r2SCAN run on IrRuO4 in I41md finished: Ru 4d PDOS at EF (states/eV/Ru atom) = 0.35, Ir 5d PDOS at EF (states/eV/Ir atom) = 0.43, O 2p PDOS at EF (states/eV/O atom) = 0.14
r2SCAN run on ordered Hf0.5Ti0.5Au3 in Pmm2 finished: Hf 5d PDOS at EF (states/eV/Hf atom) = 0.76, Ti 3d PDOS at EF (states/eV/Ti atom) = 1.19, Au 5d PDOS at EF (states/eV/Au atom) = 0.072
r2SCAN run on In3Ag2Ba8 in Cmmm finished: Ba 5d PDOS at EF (states/eV/Ba atom) = 0.85, Ag 4d PDOS at EF (states/eV/Ag atom) = 0.017, In 5s PDOS at EF (states/eV/In atom) = 0.034, In 5p PDOS at EF (states/eV/In atom) = 0.75
r2SCAN+rVV10 run on CrCuK2Se4 in Fddd finished: Cu 3d PDOS at EF (states/eV/Cu atom) = 0.23, Cr 3d PDOS at EF (states/eV/Cr atom) = 1.22, Se 4p PDOS at EF (states/eV/Se atom) = 0.41
r2SCAN run on ordered Hf0.5Zr0.5ZnGa in P-3m1 finished: Hf 5d PDOS at EF (states/eV/Hf atom) = 0.73, Zr 4d PDOS at EF (states/eV/Zr atom) = 0.78, Zn 3d PDOS at EF (states/eV/Zn atom) = 0.016, Ga 4s PDOS at EF (states/eV/Ga atom) = 0.008, Ga 4p PDOS at EF (states/eV/Ga atom) = 0.12
r2SCAN+rVV10 run on KAmS2 in R-3m finished: Am 6d PDOS at EF (states/eV/Am atom) = 0.046, Am 5f PDOS at EF (states/eV/Am atom) = 1.73, S 3p PDOS at EF (states/eV/S atom) = 0.24
r2SCAN run on CaIrCu in Imma finished: Ca 3d PDOS at EF (states/eV/Ca atom) = 0.28, Ir 5d PDOS at EF (states/eV/Ir atom) = 0.81, Cu 3d PDOS at EF (states/eV/Cu atom) = 0.14
r2SCAN run on Ru3Cr2V3 in Immm finished: V 3d PDOS at EF (states/eV/V atom) = 1.00, Cr 3d PDOS at EF (states/eV/Cr atom) = 0.50, Ru 4d PDOS at EF (states/eV/Ru atom) = 0.56
r2SCAN run on AlPd4V in P4/mmm finished: V 3d PDOS at EF (states/eV/V atom) = 1.52, Pd 4d PDOS at EF (states/eV/Pd atom) = 0.35, Al 3p PDOS at EF (states/eV/Al atom) = 0.28
r2SCAN run on Cu2Mg4Ca in Cmmm finished: Ca 3d PDOS at EF (states/eV/Ca atom) = 0.58, Cu 3d PDOS at EF (states/eV/Cu atom) = 0.070
r2SCAN run on SnV2Nb in Ama2 finished: Nb 4d PDOS at EF (states/eV/Nb atom) = 0.78, V 3d PDOS at EF (states/eV/V atom) = 0.91, Sn 5s PDOS at EF (states/eV/Sn atom) = 0.018, Sn 5p PDOS at EF (states/eV/Sn atom) = 0.16
r2SCAN run on GaCuPtMn in F-43m finished: Mn 3d PDOS at EF (states/eV/Mn atom) = 0.41, Pt 5d PDOS at EF (states/eV/Pt atom) = 0.22, Cu 3d PDOS at EF (states/eV/Cu atom) = 0.12, Ga 4s PDOS at EF (states/eV/Ga atom) = 0.065, Ga 4p PDOS at EF (states/eV/Ga atom) = 0.40
r2SCAN run on Os2HoSi2 in I4/mmm finished: Ho 5d PDOS at EF (states/eV/Ho atom) = 0.56, Os 5d PDOS at EF (states/eV/Os atom) = 0.70, Si 3p PDOS at EF (states/eV/Si atom) = 0.14
r2SCAN+rVV10 run on AgPdSb6 in C2/m finished: Pd 4d PDOS at EF (states/eV/Pd atom) = 0.33, Ag 4d PDOS at EF (states/eV/Ag atom) = 0.16, Sb 5s PDOS at EF (states/eV/Sb atom) = 0.066, Sb 5p PDOS at EF (states/eV/Sb atom) = 0.41
r2SCAN run on Ga2PdHf2 in P4/mbm finished: Hf 5d PDOS at EF (states/eV/Hf atom) = 0.58, Pd 4d PDOS at EF (states/eV/Pd atom) = 0.17, Ga 4s PDOS at EF (states/eV/Ga atom) = 0.017, Ga 4p PDOS at EF (states/eV/Ga atom) = 0.14
r2SCAN run on Au2Mg4Ca in P42/mnm finished: Ca 3d PDOS at EF (states/eV/Ca atom) = 0.49, Au 5d PDOS at EF (states/eV/Au atom) = 0.036
r2SCAN run on NbLi4O4 in I4/m finished: Nb 4d PDOS at EF (states/eV/Nb atom) = 0.16, O 2p PDOS at EF (states/eV/O atom) = 0.010
r2SCAN run on Ga4Pt2Sr3 in C2/m finished: Sr 4d PDOS at EF (states/eV/Sr atom) = 0.45, Pt 5d PDOS at EF (states/eV/Pt atom) = 0.24, Ga 4s PDOS at EF (states/eV/Ga atom) = 0.044, Ga 4p PDOS at EF (states/eV/Ga atom) = 0.60
r2SCAN run on Cr3P in Pm-3n finished: Cr 3d PDOS at EF (states/eV/Cr atom) = 0.79, P 3p PDOS at EF (states/eV/P atom) = 0.083
r2SCAN run on Sc3TaFe8 in P3m1 finished: Sc 3d PDOS at EF (states/eV/Sc atom) = 0.20, Ta 5d PDOS at EF (states/eV/Ta atom) = 0.48, Fe 3d PDOS at EF (states/eV/Fe atom) = 0.21
r2SCAN run on Nb3SiS6 in P6322 finished: Nb 4d PDOS at EF (states/eV/Nb atom) = 0.56, Si 3p PDOS at EF (states/eV/Si atom) = 0.054, S 3p PDOS at EF (states/eV/S atom) = 0.081
r2SCAN run on AuPd5As in P4/mmm finished: Pd 4d PDOS at EF (states/eV/Pd atom) = 0.35, Au 5d PDOS at EF (states/eV/Au atom) = 0.16, As 4s PDOS at EF (states/eV/As atom) = 0.11, As 4p PDOS at EF (states/eV/As atom) = 0.37
r2SCAN run on Ag5Mg7Y in Imm2 finished: Y 4d PDOS at EF (states/eV/Y atom) = 1.92, Ag 4d PDOS at EF (states/eV/Ag atom) = 0.041
r2SCAN run on MnCdCu2S4 in I-42m finished: Cu 3d PDOS at EF (states/eV/Cu atom) = 0.45, Cd 4d PDOS at EF (states/eV/Cd atom) = 0.011, Mn 3d PDOS at EF (states/eV/Mn atom) = 0.34, S 3p PDOS at EF (states/eV/S atom) = 0.37
r2SCAN run on SnIn2Ir2RhY3 in Amm2 finished: Sn 5p PDOS at EF (states/eV/Sn atom) = 0.57
r2SCAN run on MgCe in P4/mmm finished: Ce 5d PDOS at EF (states/eV/Ce atom) = 1.00, Ce 4f PDOS at EF (states/eV/Ce atom) = 0.72
r2SCAN run on VCrCuS4 in Imma finished: Cu 3d PDOS at EF (states/eV/Cu atom) = 0.25, Cr 3d PDOS at EF (states/eV/Cr atom) = 0.18, V 3d PDOS at EF (states/eV/V atom) = 1.00, S 3p PDOS at EF (states/eV/S atom) = 0.20
r2SCAN+rVV10 run on Th3PaSe4 in I4/mmm finished: Th 6d PDOS at EF (states/eV/Th atom) = 0.67, Th 5f PDOS at EF (states/eV/Th atom) = 0.41, Pa 6d PDOS at EF (states/eV/Pa atom) = 0.69, Pa 5f PDOS at EF (states/eV/Pa atom) = 2.43, Se 4p PDOS at EF (states/eV/Se atom) = 0.028
r2SCAN run on LaSc3Cu8 in P3m1 finished: La 5d PDOS at EF (states/eV/La atom) = 1.14, La 4f PDOS at EF (states/eV/La atom) = 0.19, Sc 3d PDOS at EF (states/eV/Sc atom) = 1.03, Cu 3d PDOS at EF (states/eV/Cu atom) = 0.12
r2SCAN run on Ta5V5Ga6 in Pm finished: Ta 5d PDOS at EF (states/eV/Ta atom) = 0.70, V 3d PDOS at EF (states/eV/V atom) = 1.26, Ga 4s PDOS at EF (states/eV/Ga atom) = 0.019, Ga 4p PDOS at EF (states/eV/Ga atom) = 0.12
r2SCAN run on Al2CuTi3N in Fd-3m finished: Ti 3d PDOS at EF (states/eV/Ti atom) = 1.20, Cu 3d PDOS at EF (states/eV/Cu atom) = 0.16, Al 3p PDOS at EF (states/eV/Al atom) = 0.19, N 2p PDOS at EF (states/eV/N atom) = 0.066
r2SCAN run on LaTi4Se8 in R-3m finished: La 5d PDOS at EF (states/eV/La atom) = 0.14, La 4f PDOS at EF (states/eV/La atom) = 0.065, Ti 3d PDOS at EF (states/eV/Ti atom) = 1.45, Se 4p PDOS at EF (states/eV/Se atom) = 0.089